Simulation summary

* monoclinic Sc4SeSTe4 (space group Pm): r2SCAN+D3(BJ) hole effective mass (harmonic mean over directions) 0.279 m_0
* tetragonal GaAl4N2As3 (space group I-4m2): PBEsol (remark: doubtful) hole effective mass (harmonic mean over directions) 0.415 m_0
* monoclinic K2MgZrSe3S (space group C2/m), C2/m order with 50% unlike pairs: r²SCAN hole effective mass (harmonic mean over directions) 0.531 m_0, relative energy vs. Pm ordering 11.83 meV/atom
* pyrochlore calcium pyrotantalate: LAK hole effective mass (harmonic mean over directions) 1.777 m_0
* LiS (space group P63/mmc), +4.5% biaxial strain in the (0001) plane: r²SCAN hole effective mass (harmonic mean over directions) 0.909 m_0, total energy per atom referenced to zero strain 20.18 meV/atom, direction-averaged in-plane stress σ_ip (positive for tension) 4.064 GPa
* delafossite AgAlO2 (space group R-3m), -1.5% uniaxial strain along [11-20]: WC (remark: doubtful) hole effective mass (harmonic mean over directions) 1.141 m_0
* triclinic C10H5ClO3 (space group P-1), at 4 GPa: r2SCAN+D3(BJ)-ATM (remark: doubtful) hole effective mass (harmonic mean over directions) 6.927 m_0
* Bi4In4Se8TeS3 (space group Pm): rev-vdW-DF2 hole effective mass (harmonic mean over directions) 0.289 m_0